Computed values

## Rb₂PdNiH₆ (space group P3̄m1, No. 164), lattice parameters set to K₂PdNiH₆ values
hybrid DFT (HSE06) results
computed E_gap: 0.78 eV

## NbAu₅ (space group Cmmm, No. 65), biaxially strained by +2% in the (001) plane, cell otherwise fixed
hybrid DFT (HSE06) results
computed E_gap: 0.00 eV